1. H3O⁺-assisted cleavage of the Si-N bond in SiH2(NH2)-NHSiH3 (a model cluster for hydrogen-rich silicon nitride or polysilazane) by aqueous HF, 3 more waters included explicitly, 1 mol dm⁻³ etchant with its components already associated, proceeds associatively: ωB97M-V/SMD//B3LYP-D4 (remark: this method missed its lab check; probably overstates the barrier, as another protonated group would leave first; ωB97M-V's Si-N barriers are far below those from measured etch rates) free energy of activation ΔG_act (25 °C, max. rise from reactants or any prior minimum) 20.9 kJ/mol, log10 of the pseudo-first-order Eyring rate constant per bond in s⁻¹ at 25 °C and 1 mol/L preassociated etchant 9.1
2. Si–Si bond oxidation in SiF3-SiH3 (Si cluster model) by aqueous HO2⁻, stepwise oxidation mechanism, 3 additional explicit waters, etchant concentration 1 mol/L: ωB97M-V/C-PCM//B3LYP-D4 (remark: this method missed its lab check) free energy of activation ΔG_act (25 °C, max. rise from reactants or any prior minimum) 70.3 kJ/mol, common logarithm of the transition-state theory (TST) rate per bond per second in 1 molar etchant at 25 °C 0.5
3. the aqueous cleavage of the Al-O bond of Al(OH)2(H2O)-OSi(OH)3 (a cluster model of a silicate of Al) by HF with H3O⁺, 3 further explicit waters, etchant at 1 mol/L, its parts already together, a path on which the metal first binds the new group: r²SCAN-D4/SMD//B3LYP-D4 (remark: this method missed its lab check; the metal has fewer neighbors than in many solids, so may react far more easily than its film; the metal may hold too few waters; ωB97M-V's barriers on metals are below measured ones; forms with a further bridge, which can be much lower, were left out) free energy of activation ΔG_act (25 °C, max. rise from reactants or any prior minimum) 69.4 kJ/mol, log10 of the pseudo-first-order Eyring rate constant per bond in s⁻¹ at 25 °C and 1 mol/L preassociated etchant 0.6
4. aqueous cleavage of the As-O bond of As(OH)2-OAs(OH)2 (a cluster model of the native oxide of a III-V compound of As) by HF, 3 extra explicit H2O, [etchant] = 1 M, direct route, no adduct: ωB97M-V/SMD//B3LYP-D4 (remark: this method missed its lab check) free energy of activation ΔG_act (25 °C, max. rise from reactants or any prior minimum) 75.4 kJ/mol, common logarithm of the transition-state theory (TST) rate per bond per second in 1 molar etchant at 25 °C -0.4, log10 of the bimolecular Eyring rate constant per bond (L mol⁻¹ s⁻¹, 25 °C, dilute limit) -0.4